DFT results

r2SCAN run on amorphous In-Ga-O (In:Ga = 1:1) containing one interstitial N₂ molecule (remark: a learned potential made the glass; not checked against measurements; a lower hop is often missed; one hop doesn't show how mobile it is) finished: scatter (one standard deviation) among sites beside voids of the barrier for the easiest single jump of N₂ to another position in charge state 0 = 0.94 eV